Computed values

Formula & Symmetry & Case & Theory & Remark & Result \\
\hline
a-SiO$_{2}$ (4.1 OH/nm²) & - & band of the O-H stretch of hydrogen-bonded OH bonded to Si (the lower in wavenumber of 2 such; one mode per cell) at the reacting site before the step O-SiHCl2* + H2O → O-SiHCl(OH)* + HCl (earlier: SiHCl3 binds at O-H and loses Cl as HCl), 1.5 nm² surface cell & rev-vdW-DF2 & one small patch, and a learned potential made the glass & average length of the stretching bonds 0.992 Å \\
Hf(NMe2)4 adsorbed on amorphous Si3N4 with 4.3 NH2 and 4.3 NH per nm² & - & coverage 0.86 × 10¹⁴ cm⁻², molecular state & CCSD(T)-corrected RPA+rSE//r²SCAN+rVV10 & not checked against measurements; one small patch, and a learned potential made the glass; the surface is metastable, as it has a lower form; a bond of the surface opens & binding energy to the surface (negative if bound) -1.70 eV \\
cubic Ta & Im$\bar{3}$m & copper interstitial (Cu$_{\mathrm{i}}$) & RPBE on r²SCAN geometries & not checked against measurements & heat of solution of Cu from bulk copper 3.49 eV \\
the gas-phase dissociative ionization e⁻ + InEt2Cl → InEt2⁺ + Cl + 2 e⁻ & - & - & B2GP-PLYP-D3(BJ)//ωB97X-D3(BJ) & not checked against measurements & 0 K thermochemical limit for the reaction 9.94 eV \\